Simulation summary

Y2MnGa6 [Fm-3m] by DFT (r2SCAN) -> permittivity at 633 nm (ε1) 4.8, permittivity at 633 nm (ε2) 27
LiF3 [R-3m] by DFT (r2SCAN) -> electron effective mass 1.50 m_e
Ca2GaSbP [P2_1/m] by r2SCAN+rVV10 -> nearest neighbours (Ga–P) 2.28 Å, nearest neighbours (Ga–Sb) 2.66 Å, nearest neighbours (Ca–P) 2.79 Å
CsGdMgSe3 [Cmcm] by r2SCAN+rVV10 -> theoretical least direct gap 2.78 eV
RbCdVCl6 [C2] by hybrid DFT (HSE06) -> theoretical least direct gap 3.06 eV
Ba2PbYCu3O7 [Cm] by r2SCAN shifted to the HSE06 gap -> refractive index at long wavelengths 2.28, electronic permittivity 5.20, refractive index at 589 nm 2.44, birefringence at long wavelengths 0.284, birefringence at 589 nm 0.419, onset of direct absorption at 1 per μm 3.05 eV
LiPaI4 [C2/m] by r2SCAN+rVV10 shifted to the HSE06 gap -> refractive index at 589 nm (at 50° from c) 2.25, refractive index at 589 nm (at 20° from a) 2.31, refractive index at 589 nm (along b) 2.37
Cs2LiWF6 [Pmmn] by r2SCAN+U -> sizes of spin moments (with spin-orbit coupling, W) 1.45 μB, net spin moment (with spin-orbit coupling) 2.96 μB per formula unit